r2SCAN run on baddeleyite-type HfO2, nitrogen interstitial, net spin 0 μB at charge +3 and 1 μB at charge +2 finished: mass-weighted displacement ΔQ between the charge states (+3/+2) = 2.46 amu^½ Å, largest displacement of an atom between the charge states (+3/+2) = 0.15 Å